Computed values

| formula | symmetry | case | theory | remark | E$_{surf}$ [J m⁻²] | experimental value |
|---|---|---|---|---|---|---|
| (110) Os$_2$PTb surface | P2$_1$/c | - | r2SCAN meta-GGA | - | 1.34 | - |
| (110) F$_2$O$_3$Ti$_2$ surface | Cmmm | - | r2SCAN+U+rVV10 | - | 0.79 | - |
| (010) Ba$_{12}$BeCa$_7$Mo$_8$O$_{48}$Sr$_4$ surface | Cm | - | r2SCAN meta-GGA | - | 1.61 | - |
| LaPd2Ge | Pnma | (101) surface | r2SCAN meta-GGA | - | 1.06 | - |
| (31$\bar{1}$) As$_3$Se$_4$ surface | C2/m | - | r2SCAN+D4 | perhaps lowered by a distortion | 0.12 | - |
| (10$\bar{6}$) Cd$_6$Sb$_2$Te$_4$Zn surface | C2/c | - | r2SCAN+rVV10 | - | 0.38 | - |
| (20$\bar{2}$1) Au$_2$Na$_3$RhSn$_3$ surface | P$\bar{6}$2m | - | r2SCAN meta-GGA | - | 0.64 | - |
| (110) CaSi$_2$Th surface | C2/c | - | r2SCAN meta-GGA | - | 0.94 | - |
| HoGaO3 | Ia-3 | (100) surface | r2SCAN meta-GGA | may be polar | 1.98 | - |
| orthorhombic SiS2 | Ibam | (110) surface | r2SCAN+rVV10 | - | 0.11 | - |
| (010) B$_2$Fe$_2$Ga surface | Cmmm | - | r2SCAN meta-GGA | - | 1.69 | - |
| (120) Ga$_4$N$_{16}$Sb$_3$TaZn$_8$ surface | P1 | - | r2SCAN meta-GGA | - | 1.32 | - |
| (111) Mo$_4$Ta$_3$W$_5$ surface | C2/m | - | r2SCAN meta-GGA | - | 3.59 | - |
| (100) double perovskite Ca$_3$O$_6$Te surface | - | - | r2SCAN meta-GGA | perhaps lowered by a distortion | 1.34 | - |
| (100) P$_3$SbSn$_2$Zn$_2$ surface | C2 | - | r2SCAN+rVV10 | - | 0.82 | - |
| Mg6Hf9N16 | P2 | (001) surface | r2SCAN meta-GGA | may be polar | 1.45 | - |
| (103) La$_8$N$_{16}$SrZr$_7$ surface | P1 | - | r2SCAN meta-GGA | - | 0.90 | - |
| (11$\bar{2}$0) lonsdaleite Ge surface | - | - | r2SCAN meta-GGA | - | 1.03 | Ge (Fd-3m): surface energy 1.06 J/m² ({111} implied) |
| (01$\bar{1}$2) Al$_2$MnNiO$_6$ surface | R3 | - | r2SCAN+U | - | 1.63 | - |
| (001) Ge$_5$MoNb$_4$Sb$_5$ surface | P4/nmm | differently terminated | r2SCAN meta-GGA | - | 0.94 | - |
| (1$\bar{1}$1) O$_{33}$Se$_8$Zn$_8$ surface | P1 | - | r2SCAN meta-GGA | - | 0.36 | - |
| AgZnAl | P-3m1 | (0001) surface | r2SCAN meta-GGA | - | 0.92 | - |
| (010) NH$_4$Mo$_5$S$_{10}$·2NH$_3$ surface | Pm | - | r2SCAN+rVV10 | - | 0.27 | - |
| (110) Al$_2$CS surface | C222 | - | r2SCAN meta-GGA | - | 1.71 | - |
| La12Ta3ReO28 | Pm | (110) surface | r2SCAN meta-GGA | may be polar | 1.00 | - |
| (130) Ca$_2$SnSrTe$_4$ surface | Cm | - | r2SCAN meta-GGA | - | 0.39 | - |
| LiHTeO4 | Pc | (100) surface | r2SCAN+D4 | - | 0.55 | - |
| Ta2WC3 | P-6m2 | (10-10) surface | r2SCAN meta-GGA | - | 2.79 | - |
| (010) Ge$_3$Sc$_2$Zr surface | Pnma | - | r2SCAN meta-GGA | - | 1.13 | - |
| BaBe3O4 | P6322 | (0001) surface | r2SCAN meta-GGA | - | 0.75 | - |
| (2$\bar{1}$$\bar{1}$2) B$_2$HfN$_2$O$_9$Sn$_3$Ti$_2$ surface | P312 | - | r2SCAN meta-GGA | perhaps lowered by a distortion | 0.75 | - |
| CuAl2PN4 | I-4 | (103) surface | r2SCAN+rVV10 | - | 2.61 | - |